Task: estimate the MACE-MPA-0+D3(BJ) (machine-learned potential) result for GaInO3(0001) surface (R-3) (4.7 Å thick film).
Answer: surface formation energy 1.58 J m-2

Q: What does GGA-PBEsol give for PtIrGeSi(010) surface (Pmc21) (12.2 Å thick film)?
A: The surface formation energy is 2.14 J m-2.

Q: What does r²SCAN give for ordered Hf0.5Zr0.5O2(100) surface (P21) (10.2 Å thick film)?
A: The surface formation energy is 1.80 J m-2.

Q: What does PET-OMAD-S (machine-learned potential) give for AlPt2Ti2As(100) surface (Pmn21) (7.7 Å thick film)?
A: The surface formation energy is 1.79 J m-2.

Task: estimate the GGA-PBEsol result for AuRbI3(100) surface (C2/m) (5.9 Å thick film).
Answer: surface formation energy 0.12 J m-2

Task: estimate the r²SCAN result for the (001) surface of rock-salt PbSe (Fm-3m) (6.2 Å film).
Answer: surface formation energy 0.17 J m-2

Q: What does GGA-PBEsol give for a (111) slab of potassium hexachloromolybdate(IV) (Fm-3m) (22.5 Å thick film)?
A: The surface formation energy is 0.07 J m-2.

Task: estimate the SevenNet-l3i5 (machine-learned potential) result for WVSi4(110) surface (C2/m) (11.9 Å thick film).
Answer: surface formation energy 1.81 J m-2

Task: estimate the GGA-PBE result for Al5Cu4Ni(010) surface (Cm) (6.1 Å thick film).
Answer: surface formation energy 1.39 J m-2

Q: What does vdW-DF give for trivanadium tetrasulfide(0001) surface (P63/m) (4.8 Å thick film) (remark: doubtful: it includes the strain energy of another functional's geometry)?
A: The surface formation energy is 0.89 J m-2.

Q: What does r²SCAN+SOC give for Al4CuPt(11-20) surface (R-3m) (6.2 Å thick film) (remark: doubtful: it includes the strain energy of another functional's geometry)?
A: The surface formation energy is 1.49 J m-2.

Q: What does WC give for C54-titanium disilicide(100) surface (6.0 Å thick film) (remark: doubtful: it includes the strain energy of another functional's geometry)?
A: The surface formation energy is 2.35 J m-2.

Q: What does PET-OMAD-S (machine-learned potential) give for the (001) surface of rock-salt MgSe (Fm-3m) (8.2 Å film)?
A: The surface formation energy is 0.40 J m-2.

Q: What does vdW-DF2 give for cesium nickel trichloride(11-20) surface (P63/mmc) (14.2 Å thick film) (remark: doubtful: it includes the strain energy of another functional's geometry)?
A: The surface formation energy is 0.38 J m-2.

Q: What does GGA-PBE give for TiZrN2O(010) surface (Cc) (8.1 Å thick film)?
A: The surface formation energy is 1.18 J m-2.

Q: What does GGA-PBEsol give for Ti3Zn2O8(0001) surface (R-3m) (9.4 Å thick film)?
A: The surface formation energy is 0.28 J m-2.